DFT results

amorphous HfO₂ surface bearing 6.7 OH groups per nm², reaction OH* + toluidine → C7H8N* + H2O (toluidine = p-toluidine), 1.19 nm² surface unit cell, gas-phase pressure of 10 Pa
functional: transition-state theory on HSE06-D3(BJ)//r2SCAN+rVV10
remark: r2SCAN+rVV10 missed its lab check on sticking probabilities; one patch of a glass that a learned potential made; with estimated vibrations
Arrhenius activation energy for reaction from the adsorbed state (250 °C): 1.02 eV
log10 of the forward rate constant from the adsorbed state (s⁻¹) at 250 °C: 3.0
log10 of the backward rate constant (s⁻¹) at 250 °C: 13.0
lg of the reactive collision probability at the surface at 250 °C: -5.2

amorphous Ta2O5 with 4.7 OH per nm², reaction OH* + AcOH → OAc* + H2O (AcOH = acetic acid), 1.27 nm² cell, gas at 10 Pa
functional: transition-state theory on HSE06-D3(BJ)//r2SCAN+rVV10
remark: r2SCAN+rVV10 missed its lab check on sticking probabilities; an approximate top, which may be no true saddle; one patch of a glass that a learned potential made; the slab has a lower form; with estimated vibrations
Arrhenius activation energy for reaction from the adsorbed state (250 °C): 0.40 eV
log10 of the forward rate constant from the adsorbed state (s⁻¹) at 250 °C: 8.6
log10 of the backward rate constant (s⁻¹) at 250 °C: 12.4
lg of the reactive collision probability at the surface at 250 °C: 0.0

clean Mo(110), reaction [C6H5N]H* + GaMe3 → [C6H5N]GaMe2* + CH4 (GaMe3 = trimethylgallium) at a full inhibitor layer of aniline (bound by aniline → C6H6N* + ½ H2; 2.6 per nm²), 1.54 nm² surface unit cell, gas-phase pressure of 10 Pa
functional: transition-state theory on rev-vdW-DF2//r2SCAN+rVV10
remark: not checked against measurements; with estimated vibrations
Arrhenius activation energy for reaction from the adsorbed state (250 °C): 1.42 eV
log10 of the forward rate constant from the adsorbed state (s⁻¹) at 250 °C: -2.9
log10 of the backward rate constant (s⁻¹) at 250 °C: -2.7
lg of the reactive collision probability at the surface at 250 °C: -14.3

amorphous TiO2 with 4.1 OH per nm², reaction O-H* + MoCl5 → O-MoCl4* + HCl at a full inhibitor layer of trimethoxy(propyl)silane (bound by Si(nPr)(OMe)3 + H* → SiC5H13O2* + CH4O; 2.0 per nm²), 1.46 nm² cell, gas at 10 Pa
functional: transition-state theory on rev-vdW-DF2//r2SCAN+rVV10
remark: not checked against measurements; from a constrained structure, not a true saddle; one patch of a glass that a learned potential made; with estimated vibrations
Arrhenius activation energy for reaction from the adsorbed state (400 °C): 0.76 eV
log10 of the forward rate constant from the adsorbed state (s⁻¹) at 400 °C: 5.5
lg of the reactive collision probability at the surface at 400 °C: -7.0